Simulation summary

Calculations on C randomly substituted for Mo in Mo3Si [Pm-3n] (Mo-site fraction 8%, overall site fraction 6.2/100, no phonons, direction-averaged) with PBEsol + Kubo-Greenwood (remark: many defects may have changed form on relaxing) yield a ρ_0 of 89.9 μΩ-cm and a residual resistivity per unit defect concentration of 14 μΩ cm per % of sites.
With PBEsol + Kubo-Greenwood, we obtain for Ge randomly substituted for Al in Al2Cu [I4/mcm] (Al-site fraction 4%, overall site fraction 2.9/100, no phonons, direction-averaged) (remark: may be somewhat high, as the method gives the perfect crystal a resistivity too) a ρ_0 of 4.6 μΩ-cm and a residual resistivity per unit defect concentration of 1.6 μΩ cm per % of sites.